{"compound": "1L-SiS in the SnS-type phase", "system": "initialized with a polar distortion and relaxed", "method": "DFT (LDA)", "remark": "not checked against measurements; another form is lower than the polar one", "valence band maximum relative to the vacuum above [eV]": -5.391, "conduction band minimum relative to the vacuum above [eV]": -4.308}
{"compound": "antiparallel bilayer of GaSe-type AlS on GaS in AbbA CbbC stacking", "system": "bottom-up stacking notation, uppercase anions, strained into a commensurate 1×1 cell", "method": "r2SCAN+rVV10", "remark": "not checked against measurements", "valence band maximum relative to the vacuum above (at 0.20 of the way from Γ to K) [eV]": -6.192, "share of the valence band maximum on layer 1 from the bottom [%]": 55, "share of the valence band maximum on layer 2 from the bottom [%]": 46, "conduction band minimum relative to the vacuum above (at M) [eV]": -4.060, "share of the conduction band minimum on layer 1 from the bottom [%]": 6, "share of the conduction band minimum on layer 2 from the bottom [%]": 94}
{"compound": "a 4-layer stack of GaSe in AbbA CaaC AccA CaaC stacking", "system": "sites lettered from the bottom, anions in capitals", "method": "rev-vdW-DF2", "remark": "not checked against measurements", "valence band maximum relative to the vacuum above [eV]": -5.438, "conduction band minimum relative to the vacuum above [eV]": -4.395}
{"compound": "single layer of SnS-type PbSnSSe with Sn and S in the upper sublayer and Pb and Se in the lower sublayer", "system": "initialized with a polar distortion and relaxed", "method": "DFT-r2SCAN", "remark": "not checked against measurements", "valence band maximum relative to the vacuum above [eV]": -5.088, "conduction band minimum relative to the vacuum above [eV]": -3.385}
{"compound": "two-layer SnSSe on SnSe₂ heterostructure in the AbC BaC stacking, with S-Sn-Se sequence from the bottom in the top layer", "system": "bottom-up stacking notation, uppercase anions, strained into a commensurate 1×1 cell", "method": "rev-vdW-DF2 with spin-orbit coupling", "remark": "not checked against measurements", "valence band maximum relative to the vacuum above (at Γ) [eV]": -5.835, "share of the valence band maximum on layer 1 from the bottom [%]": 99, "share of the valence band maximum on layer 2 from the bottom [%]": 1, "conduction band minimum relative to the vacuum above (at M) [eV]": -5.415, "share of the conduction band minimum on layer 1 from the bottom [%]": 44, "share of the conduction band minimum on layer 2 from the bottom [%]": 56}
{"compound": "bilayer of PtSSe (S-Pt-Se from the bottom) in AbC BcA stacking", "system": "stacking listed bottom to top, anions in uppercase", "method": "rev-vdW-DF2 with spin-orbit coupling", "remark": "not checked against measurements", "valence band maximum relative to the vacuum above (at 0.25 of the way from Γ to K) [eV]": -5.133, "share of the valence band maximum on layer 1 from the bottom [%]": 61, "share of the valence band maximum on layer 2 from the bottom [%]": 39, "conduction band minimum relative to the vacuum above (at 0.75 of the way from Γ to K) [eV]": -4.404, "share of the conduction band minimum on layer 1 from the bottom [%]": 14, "share of the conduction band minimum on layer 2 from the bottom [%]": 86}
{"compound": "two-layer HfSSe on SnS₂ heterostructure in the AbC BaC stacking, with Se-Hf-S sequence from the bottom in the top layer", "system": "bottom-up stacking notation, uppercase anions, strained into a commensurate 1×1 cell", "method": "r2SCAN+rVV10", "remark": "not checked against measurements", "valence band maximum relative to the vacuum above (at Γ) [eV]": -6.095, "share of the valence band maximum on layer 1 from the bottom [%]": 0.00, "share of the valence band maximum on layer 2 from the bottom [%]": 100, "conduction band minimum relative to the vacuum above (at M) [eV]": -5.197, "share of the conduction band minimum on layer 1 from the bottom [%]": 98, "share of the conduction band minimum on layer 2 from the bottom [%]": 2}
{"compound": "bilayer of GaSe-type In2SeTe (Se-In-In-Te from the bottom) in AbbA BccB stacking", "system": "stacking listed bottom to top, anions in uppercase", "method": "r2SCAN+rVV10", "remark": "not checked against measurements", "valence band maximum relative to the vacuum above (at 0.15 of the way from Γ to K) [eV]": -5.352, "share of the valence band maximum on layer 1 from the bottom [%]": 60, "share of the valence band maximum on layer 2 from the bottom [%]": 40, "conduction band minimum relative to the vacuum above (at Γ) [eV]": -4.136, "share of the conduction band minimum on layer 1 from the bottom [%]": 32, "share of the conduction band minimum on layer 2 from the bottom [%]": 68}
{"compound": "1L Ga₂SeTe₂ (α-In₂Se₃ prototype, bottom→top Se-Ga-Te-Ga-Te)", "system": "geometry optimized from a polar guess, CN 4 metal at the bottom and CN 6 metal at the top", "method": "DFT-PBEsol", "remark": "not checked against measurements; rough, as the gap is nearly or fully closed; another form is lower than the polar one", "valence band maximum relative to the vacuum above [eV]": -4.794, "conduction band minimum relative to the vacuum above [eV]": -4.954}
{"compound": "bilayer of H-WSeTe (Se-W-Te from the bottom) in AbA BcB stacking", "system": "stacking listed bottom to top, anions in uppercase", "method": "rev-vdW-DF2", "remark": "not checked against measurements", "valence band maximum relative to the vacuum above [eV]": -4.317, "conduction band minimum relative to the vacuum above [eV]": -3.398}
{"compound": "monolayer PtSe2 on a polar monolayer of α-In2Se3-type In2Te3", "system": "2×2 on √3×√3 cells, rotated by 30°, the polar layer strained to fit, the polar layer's dipole away from PtSe2, which lies on its sixfold side", "method": "r2SCAN+rVV10", "remark": "not checked against measurements", "valence band maximum relative to the vacuum above (at 0.40 of the way from Γ to K in the supercell's folded zone) [eV]": -5.776, "share of the valence band maximum on layer 1 from the bottom [%]": 100, "share of the valence band maximum on layer 2 from the bottom [%]": 0.00, "conduction band minimum relative to the vacuum above (at M in the supercell's folded zone) [eV]": -4.913, "share of the conduction band minimum on layer 1 from the bottom [%]": 90, "share of the conduction band minimum on layer 2 from the bottom [%]": 10}
{"compound": "double-layer WGe₂N₄ with no interlayer rotation and AbBcBbA BcCaCcB stacking order", "system": "stacking listed bottom to top, anions in uppercase", "method": "rev-vdW-DF2", "remark": "not checked against measurements", "valence band maximum relative to the vacuum above [eV]": -5.390, "conduction band minimum relative to the vacuum above [eV]": -4.242}
{"compound": "a parallel bilayer of CdI2-type ZnBr2 on SnSe2 in AbC AbC stacking", "system": "sites lettered from the bottom, anions in capitals, strained to a common lattice", "method": "optB86b-vdW", "remark": "not checked against measurements", "valence band maximum relative to the vacuum above [eV]": -5.900, "conduction band minimum relative to the vacuum above [eV]": -5.213}
{"compound": "bilayer of GaSe-type GaInS2 (S-Ga-In-S from the bottom) on ZrS2 in AbC AccA stacking", "system": "bottom-up stacking notation, uppercase anions, strained into a commensurate 1×1 cell", "method": "rev-vdW-DF2 with spin-orbit coupling", "remark": "not checked against measurements", "valence band maximum relative to the vacuum above (at 0.17 of the way from Γ to K) [eV]": -6.688, "share of the valence band maximum on layer 1 from the bottom [%]": 17, "share of the valence band maximum on layer 2 from the bottom [%]": 83, "conduction band minimum relative to the vacuum above (at M) [eV]": -5.814, "share of the conduction band minimum on layer 1 from the bottom [%]": 99, "share of the conduction band minimum on layer 2 from the bottom [%]": 1}
{"compound": "bilayer of ZrSSe (S-Zr-Se from the bottom) in AbC AcB stacking", "system": "stacking listed bottom to top, anions in uppercase", "method": "DFT (LDA)", "remark": "not checked against measurements", "valence band maximum relative to the vacuum above [eV]": -5.898, "conduction band minimum relative to the vacuum above [eV]": -5.493}
{"compound": "2D α-In₂Se₃-like AlGaSeTe₂ with the bottom-to-top atomic sequence Te-Al-Se-Ga-Te", "system": "polar form: fourfold metal down, structure: reversed, fourfold metal up, lattice of the polar form", "method": "HSE06 on r2SCAN+rVV10 geometries", "remark": "not checked against measurements; the polar form is unstable", "valence band maximum relative to the vacuum above (at Γ) [eV]": -4.661, "conduction band minimum relative to the vacuum above (at M) [eV]": -3.257}